[ωB97M-V/SMD//B3LYP-D4] transition state in the aqueous cleavage of the Ge-H bond of GeH(SiH3)2-H (a cluster model of SiGe) by HF, 3 further explicit waters, etchant at 1 mol/L, direct path with no adduct; at this point: Ge-F forms, Ge-H breaks and 4 H transfers: Ge-H Wiberg bond order (bond to the leaving group) = 0.45, net atomic charge of the germanium centre from intrinsic atomic orbitals = 0.31 e, IAO-derived partial atomic charge on the H being displaced = -0.22 e, WBI(Ge–F, forming) = 0.27
[ωB97M-V/SMD//B3LYP-D4] the transition state in the aqueous oxidation of the Ge-H bond of Ge(GeH3)3-H (a cluster model of germanium) by peracetic acid, 3 further explicit waters, etchant at 1 mol/L, one-step oxidation; at this point: Ge-O forms, H-O forms, Ge-H breaks and O-O breaks (remark: probably too high, as this functional overestimates saddles with a long O-O bond): Ge-H Wiberg bond order (bond to the leaving group) = 0.69, net atomic charge of the germanium centre from intrinsic atomic orbitals = 0.06 e, IAO-derived partial atomic charge on the H being displaced = 0.02 e, WBI(Ge–O, forming) = 0.10
[ωB97M-V/SMD//B3LYP-D4] transition state in the aqueous cleavage of the Ge-H bond of GeH(GeH3)2-H (a cluster model of germanium) by water, 6 further explicit waters, in pure water, direct path with no adduct; at this point: Ge-O forms, Ge-H breaks and H transfer: Ge-H Wiberg bond order (bond to the leaving group) = 0.18, net atomic charge of the germanium centre from intrinsic atomic orbitals = 0.43 e, IAO-derived partial atomic charge on the H being displaced = -0.15 e, WBI(Ge–O, forming) = 0.40
[ωB97M-V/SMD//B3LYP-D4] second transition state in the aqueous cleavage of the Ge-H bond of GeH(GeH3)F-H (a cluster model of germanium) by water, 3 further explicit waters, in pure water, associative path; at this point: Ge-H breaks and 4 H transfers: Ge-H Wiberg bond order (bond to the leaving group) = 0.43, net atomic charge of the germanium centre from intrinsic atomic orbitals = 0.94 e, IAO-derived partial atomic charge on the H being displaced = -0.26 e
[ωB97M-V/SMD//B3LYP-D4] transition state in the aqueous cleavage of the Ge-H bond of GeH(GeH3)2-H (a cluster model of germanium) by HCl, 3 further explicit waters, etchant at 1 mol/L, its parts already together, direct path with no adduct; at this point: Ge-Cl forms, Ge-H breaks and 2 H transfers: Ge-H Wiberg bond order (bond to the leaving group) = 0.41, net atomic charge of the germanium centre from intrinsic atomic orbitals = 0.27 e, IAO-derived partial atomic charge on the H being displaced = -0.16 e, WBI(Ge–Cl, forming) = 0.29
[ωB97M-V/SMD//B3LYP-D4] transition state in the aqueous cleavage of the Ge-H bond of GeH2(SiH3)-H (a cluster model of SiGe) by water, 3 further explicit waters, in pure water, direct path with no adduct; at this point: Ge-O forms, Ge-H breaks and 4 H transfers: Ge-H Wiberg bond order (bond to the leaving group) = 0.53, net atomic charge of the germanium centre from intrinsic atomic orbitals = 0.42 e, IAO-derived partial atomic charge on the H being displaced = -0.30 e, WBI(Ge–O, forming) = 0.37